Simulation summary

BiGeSbTe₄ [No. 3], neutral point defect Sb(Ge) (6-fold site), 28 atoms per supercell, pure elements as reference
functional: DFT-LDA
remark: doubtful: it includes the strain energy of another functional's geometry
E_form: -0.05 eV

H₂KN [No. 18], neutral point defect Nᵢ, 32 atoms per supercell, pure elements as reference
functional: DFT (r2SCAN)
E_form: 1.53 eV

Mg₃Pd₂RhY₃ [No. 157], neutral point defect Mgᵢ, 27 atoms per supercell, pure elements as reference
functional: r2SCAN+rVV10
E_form: 2.76 eV

Ge₂Ru₂Yb [No. 139], neutral point defect V(Ge), 25 atoms per supercell, pure elements as reference
functional: hybrid DFT (HSE06)
remark: doubtful: it includes the strain energy of another functional's geometry
E_form: 4.38 eV

Au3Cu7Ga4 [P-1], neutral Au-on-Ga antisite (next to 4 Au and 6 Cu), 28-atom cell, from the pure elements
functional: PET-OMat-S (machine-learned potential)
E_form: 0.22 eV

GaInN₃Sc [No. 8], neutral point defect Sc(Ga) (site 1 of 2), 36 atoms per supercell, pure elements as reference
functional: PET-OMat-S (machine-learned potential)
E_form: -2.69 eV

Co₃Ru₃W₂ [No. 187], neutral point defect V(W) (site 1 of 2), 24 atoms per supercell, pure elements as reference
functional: DFT (PBEsol)
E_form: 4.00 eV

Ge₃Pt₂W [No. 26], neutral point defect V(Ge) (next to 2 Ge, 5 Pt and 1 W), 24 atoms per supercell, pure elements as reference
functional: hybrid DFT (HSE06)
remark: doubtful: it includes the strain energy of another functional's geometry
E_form: 2.67 eV

BiCa₂K₂Sb [No. 99], neutral point defect V(K) (next to 1 Sb), 24 atoms per supercell, pure elements as reference
functional: hybrid DFT (HSE06)
remark: doubtful: it includes the strain energy of another functional's geometry
E_form: 2.37 eV

In3GaTe2Se2 [P3m1], neutral Ga vacancy (site 1 of 2), 48-atom cell, from the pure elements
functional: rVV10
E_form: 2.15 eV

RbVP2S7 [C2], neutral P interstitial, 33-atom cell, from the pure elements
functional: DFT (PBEsol)
E_form: 0.69 eV

Ba3SrTa2O9 [P63/m], neutral Ba vacancy (12-fold site), 30-atom cell, from the pure elements
functional: SevenNet-0 (machine-learned potential)
E_form: 7.59 eV

Al₈N₇P [No. 8], neutral point defect V(Al) (site 2 of 8), 32 atoms per supercell, pure elements as reference
functional: r2SCAN+D4
remark: doubtful: it includes the strain energy of another functional's geometry
E_form: 5.04 eV

Cu3AsS4 [P-43m], neutral Cu vacancy, 32-atom cell, from the pure elements
functional: DFT-LDA
remark: doubtful: it includes the strain energy of another functional's geometry
E_form: 1.12 eV

Cd6S5Se [C222], neutral Cd vacancy (next to 4 S), 24-atom cell, from the pure elements
functional: r2SCAN+D3(BJ)-ATM
E_form: 4.53 eV

CrFe₂Mn₅ [No. 139], neutral point defect V(Cr), 32 atoms per supercell, pure elements as reference
functional: DFT (r2SCAN)
remark: doubtful: the cell may not be fully relaxed
E_form: 1.90 eV

Pb₆S₇Sn [No. 71], neutral point defect Cuᵢ, 28 atoms per supercell, pure elements as reference
functional: OFR2
remark: doubtful: it includes the strain energy of another functional's geometry
E_form: 1.08 eV

Au2Ag [Pnma], neutral Au vacancy (site 2 of 2), 24-atom cell, Au-rich
functional: hybrid DFT (HSE06)
remark: doubtful: it includes the strain energy of another functional's geometry
E_form: 0.75 eV

HfSe₃TeZr [No. 6], neutral point defect Se(Te) (next to 1 Hf and 2 Zr), 24 atoms per supercell, pure elements as reference
functional: HSE06+D3(BJ)
remark: doubtful: it includes the strain energy of another functional's geometry
E_form: -0.81 eV

IrRhSr₆ [No. 38], neutral point defect Cᵢ, 24 atoms per supercell, pure elements as reference
functional: PET-OMAD-S (machine-learned potential)
E_form: 0.91 eV

pyrite cobalt disulfide, neutral point defect Co(S), Co-rich environment, 24 atoms per supercell
functional: DFT (r2SCAN)
E_form: 1.77 eV

Bi₂Cs₅Cu [No. 166], neutral point defect V(Cs) (14-fold site), 32 atoms per supercell, pure elements as reference
functional: DFT (r2SCAN)
E_form: 0.70 eV

CHf₂N₅Nb₄ [No. 156], neutral point defect V(N) (site 1 of 5), 48 atoms per supercell, pure elements as reference
functional: PET-OMAD-S (machine-learned potential)
E_form: 2.30 eV

BaYAgSSe2 [Cmcm], neutral Y-on-Ba antisite, 36-atom cell, from the pure elements
functional: PET-OMat-S (machine-learned potential)
E_form: 1.71 eV

CuFe₂Ni₉ [No. 123], neutral point defect Hᵢ, 48 atoms per supercell, pure elements as reference
functional: DFT (r2SCAN)
remark: doubtful: it includes the strain energy of another functional's geometry
E_form: 0.09 eV

Hf₂N₂O₃Ti [No. 38], neutral point defect Hf(Ti), 48 atoms per supercell, pure elements as reference
functional: MACE-MPA-0 (machine-learned potential)
E_form: -1.20 eV

LaMg₄Zn [No. 51], neutral point defect V(Mg) (next to 2 La, 8 Mg and 2 Zn), 24 atoms per supercell, pure elements as reference
functional: DFT (r2SCAN)
E_form: 1.28 eV

Fe₃Ni₅Pd₃Pt [No. 6], neutral point defect Pt(Fe) (next to 6 Ni, 4 Pd and 2 Pt), 24 atoms per supercell, pure elements as reference
functional: DFT (PBEsol)
E_form: 0.26 eV

CuMg₅Ni₂O₈ [No. 123], neutral point defect V(O) (next to 2 Mg and 4 Ni), 32 atoms per supercell, pure elements as reference
functional: DFT (r2SCAN)
E_form: 4.42 eV

CdIn₂O₆Sn [No. 146], neutral point defect V(O) (site 1 of 2), 30 atoms per supercell, pure elements as reference
functional: DFT (PBEsol)
E_form: 3.62 eV

GaPdRhTi [No. 119], neutral point defect Ti(Ga), 32 atoms per supercell, pure elements as reference
functional: MS-B86bl
remark: doubtful: it includes the strain energy of another functional's geometry
E_form: 0.96 eV

SSe₇Sn₂Ti₂ [No. 156], neutral point defect V(Se) (site 3 of 7), 36 atoms per supercell, pure elements as reference
functional: r2SCAN+D3(BJ)+SOC
remark: doubtful: it includes the strain energy of another functional's geometry
E_form: 1.52 eV